{"compound": "Re diffusion along the Σ9 (221)[1-10] symmetric tilt grain boundary in fcc Ir", "method": "RPBE", "remark": "the same calculation in r2SCAN missed its lab check", "substitutional Re energy relative to the most stable Re site there [eV]": 0.00, "relative energy of the substitutional Re–vacancy pair on Ir sites, referenced to the most stable Re state there [eV]": 1.29, "energy of the Re interstitial/interstitialcy relative to the lowest-energy Re configuration there [eV]": 2.58}
{"compound": "Re diffusion along the bcc Mo Σ5[001](310) STGB", "method": "r²SCAN", "remark": "this method missed its lab check", "substitutional Re energy relative to the most stable Re site there [eV]": 0.00, "energy of the Re interstitial/interstitialcy relative to the lowest-energy Re configuration there [eV]": 1.97}